Calculated properties

At the PBEsol at r2SCAN's lattice level, a H–P defect pair (H_i–P_Si) in HfSiO4 (hafnium orthosilicate) (I41/amd, #141) (q = 0, point group Cs) shows a P–H bond length at the defect of 1.410 angstrom.